Simulation summary

| crystal | symmetry | method | result |
|---|---|---|---|
| intermetallic NiCu3 | Cmmm | DFT (r2SCAN) | ħω_p 6.0 eV; Fermi-surface rms of the electron group velocity 0.58 ×10⁶ m/s; spin-summed Fermi-level DOS 0.46 per eV per atom; dimensionless electron–phonon coupling (EPC) strength λ 0.09; λtr 0.10; phonon energy at which the cumulative transport electron-phonon coupling reaches half its total 22 meV |
| intermetallic Zr2Pd3Cu | P4mm | DFT (r2SCAN) | ωp (E ∥ a) 4.3 eV; ħω_p,c 3.3 eV |
| Sc3As2Te | I4/mmm | DFT (r2SCAN) | ħω_p 3.9 eV; Fermi-surface rms of the electron group velocity 0.64 ×10⁶ m/s; spin-summed Fermi-level DOS 0.31 per eV per atom; dimensionless electron–phonon coupling (EPC) strength λ 0.23; λtr 0.29; phonon energy at which the cumulative transport electron-phonon coupling reaches half its total 23 meV |
| Ba2Ru2As2N | C2/m | DFT (r2SCAN) | ħω_p 2.4 eV; Fermi-surface rms of the electron group velocity 0.33 ×10⁶ m/s; logarithmic moment ωln of the Eliashberg function 20 meV; Allen–Dynes root-mean-square phonon frequency ω2 28 meV; electron-phonon coupling constant λ times mean square phonon energy 370 meV²; phonon energy ħω where cumulative λ(ω) reaches λ/2 22 meV |
| calcium gold silicide CaAu2Si2 | I4/mmm | PBEsol + SOC | ωp (E ∥ a) 5.3 eV; ħω_p,c 5.8 eV |
| intermetallic Hf2RhAu3 | P4mm | PBEsol + SOC | ωp (E ∥ a) 3.8 eV; ħω_p,c 1.7 eV |
| ScTe4 | P4/mcc | DFT (r2SCAN) | ħω_p 3.0 eV; Fermi-surface rms of the electron group velocity 0.53 ×10⁶ m/s; logarithmic moment ωln of the Eliashberg function 9.7 meV; Allen–Dynes root-mean-square phonon frequency ω2 13 meV; electron-phonon coupling constant λ times mean square phonon energy 100 meV²; phonon energy ħω where cumulative λ(ω) reaches λ/2 9.9 meV |
| intermetallic Rh2ZrIn | I4/mmm | DFT (r2SCAN) | ħω_p 4.5 eV; Fermi-surface rms of the electron group velocity 0.67 ×10⁶ m/s; spin-summed Fermi-level DOS 0.29 per eV per atom; dimensionless electron–phonon coupling (EPC) strength λ 0.21; λtr 0.26; phonon energy at which the cumulative transport electron-phonon coupling reaches half its total 14 meV |
| breithauptite (NiSb) | P63/mmc | DFT (r2SCAN) | ωp (E ∥ a) 6.6 eV; ħω_p,c 6.2 eV |
| intermetallic MgRhIr2 | Imm2 | DFT (r2SCAN) | ħω_p 5.6 eV; Fermi-surface rms of the electron group velocity 0.60 ×10⁶ m/s; logarithmic moment ωln of the Eliashberg function 17 meV; Allen–Dynes root-mean-square phonon frequency ω2 19 meV; electron-phonon coupling constant λ times mean square phonon energy 94 meV²; phonon energy ħω where cumulative λ(ω) reaches λ/2 17 meV |
| hafnium copper silicide HfCuSi2 | P4/nmm | DFT (r2SCAN) | ωp (E ∥ a) 4.9 eV; ħω_p,c 3.7 eV |
| tantalum iron phosphide TaFeP | Pnma | DFT (r2SCAN) | ħω_p 1.9 eV; Fermi-surface rms of the electron group velocity 0.27 ×10⁶ m/s; logarithmic moment ωln of the Eliashberg function 25 meV; Allen–Dynes root-mean-square phonon frequency ω2 31 meV; electron-phonon coupling constant λ times mean square phonon energy 140 meV²; phonon energy ħω where cumulative λ(ω) reaches λ/2 27 meV |